DFT results

ordered Hf0.5Zr0.5O2 (Pc), vacancy-scandium pair (v_O–Sc_Hf), O position, neighbour shell 2 Hf + 2 Zr averaging 2.19 Å, spin moment 0 μB at q = -1, 1 μB at q = -2 by HISS (remark: the pair isn't bound at some charges; from an extrapolated curve; such barriers missed their lab check, and real ones can be far lower) => electron capture barrier Eb (classical, CCD, initial charge state q = -1) 0.05 eV, ΔEb for e⁻ capture (Marcus), initial charge state -1 0.05 eV
monoclinic HfO2, vacancy-tungsten pair (v_Hf–W_Hf), total spin moment of 2 μB in the +2 charge state and 1 μB in the +1 charge state by HSE06 (remark: the same atoms are lower as another defect; the pair isn't bound at some charges; from an extrapolated curve; such barriers missed their lab check, and real ones can be far lower) => electron capture barrier Eb (classical, CCD, initial charge state q = +2) 1.53 eV, ΔEb for e⁻ capture (Marcus), initial charge state +2 1.74 eV